HSE06 hybrid DFT predicts that CuFSSr (space group P4/nmm, no. 129) has a heat of formation of -2.25 eV atom⁻¹.
MACE-MPA-0+D3(BJ) (machine-learned potential) gives Na2Al2OSe3 (space group C2) a heat of formation of -1.45 eV atom⁻¹.
DFT (PBEsol) predicts that Ta4GaAlC2 (space group P-6m2) has a heat of formation of -0.59 eV atom⁻¹.
r2SCAN meta-GGA gives Ag<sub>2</sub>GeOTe<sub>2</sub> (space group Cmc2<sub>1</sub>, no. 36) a heat of formation of -0.45 eV atom⁻¹.
r2SCAN meta-GGA gives CuIr<sub>3</sub>Sr<sub>2</sub> (space group R-3m, no. 166) a heat of formation of -0.25 eV atom⁻¹.
HSE06 hybrid DFT gives YMn2Ge2 (space group I4/mmm) a heat of formation of -0.55 eV atom⁻¹.
optB88-vdW predicts that AuH<sub>2</sub>Li (space group R-3m, no. 166) has a heat of formation of -0.33 eV atom⁻¹.
DFT (PBEsol) gives Zn6SSe2Te3 (space group Pm) a heat of formation of -0.53 eV atom⁻¹.
r2SCAN meta-GGA gives LuS<sub>2</sub>Tl (space group R-3m, no. 166) a heat of formation of -1.69 eV atom⁻¹.
DFT (PBEsol) predicts that ZnSiP2 (space group Cm) has a heat of formation of -0.27 eV atom⁻¹. Experiment gives ZnSiP2 (I-42d) a formation enthalpy of -123.9 kJ/mol, or -0.321 eV/atom.
r2SCAN meta-GGA predicts that Cd<sub>3</sub>Mg<sub>3</sub>S<sub>5</sub>Te (space group P3m1, no. 156) has a heat of formation of -1.16 eV atom⁻¹.
DFT-LDA predicts that ordered GaTe<sub>0.5</sub>S<sub>0.5</sub> (space group P6<sub>3</sub>mc, no. 186) has a heat of formation of -0.45 eV atom⁻¹.